Formula & Space group & Case & Theory & Remark & Result \\
\hline
Sc2GeSe & Fmmm & - & PBEsol & - & density of states within about 0.4 eV of the Fermi level 0.263 states/eV per atom; energy relative to the Pmmn order -3.915 meV/atom \\
TiSb$_4$ & Ibam, orthorhombic & - & LDA & - & density of states within about 0.4 eV of the Fermi level 0.570 states/eV per atom \\
Ti$_6$PdSn & R-3, rhombohedral & - & r2SCAN & - & density of states within about 0.4 eV of the Fermi level 1.128 states/eV per atom \\
HfScZn$_4$ & P6$_3$mc, hexagonal & - & HSE06 & - & density of states within about 0.4 eV of the Fermi level 0.667 states/eV per atom \\
La$_4$IrO$_7$ & C2/m, monoclinic & -1.5% axial strain in the [010] direction & PBEsol & - & density of states within about 0.4 eV of the Fermi level 0.166 states/eV per atom; energy relative to the unstrained cell 2.852 meV/atom; uniaxial stress, positive in tension -3.872 GPa \\
Ru6Cu2IrCo6 & Cm & +1.6% uniaxial strain along [001] & HISS & not the ground state & density of states within about 0.4 eV of the Fermi level 0.420 states/eV per atom; spin polarisation near the Fermi level -28.02 %; largest spin moment on one atom 2.405 μB \\
Co8Sn & I4/mmm & no spin & WC & - & density of states within about 0.4 eV of the Fermi level 2.221 states/eV per atom \\
Ag$_7$Pd$_2$Sn$_2$Sb & P-3m1, trigonal & at a pressure of 12 GPa & PBEsol & - & density of states within about 0.4 eV of the Fermi level 0.277 states/eV per atom \\